crystal	system	method	remark	ΔE_ads, reactive, from the gas phase (exothermic < 0) [eV]
PhSH adsorbed on bare Ru(0001)	coverage 0.99 per nm², reacted: split into C6H5S (on Ru) and H (on Ru), 1 S-H bond opened	r2SCAN+rVV10	this method missed its lab check; other products may be lower	-5.08
HCOOH adsorbed on the clean RuAl(110) surface	coverage 1.00 per nm², reacted: split into CHO2 (on Al and Ru) and H (on Ru), 1 C-H bond opened	vdW-DF2	the same calculation in r2SCAN+rVV10 missed its lab check; other products may be lower	-0.88
acetic acid adsorbed on amorphous HfO2 with 6.7 F per nm²	coverage 0.84 per nm², reacted: split into C2H3O2 (on Hf) and H (on O), 1 O-H bond opened	r2SCAN+rVV10	not checked against measurements; one small patch, and a learned potential made the glass; the surface is metastable, as it has a lower form; other products may be lower	-1.80
SiMeCl3 adsorbed on bare CoSi2(111), ending in a Si-Co-Si trilayer	coverage 0.91 per nm², reacted: split into SiCH3Cl2 (on Co and Si) and Cl (on Co and Si), 1 Si-Cl bond opened	vdW-DF2	not checked against measurements; other products may be lower	-0.53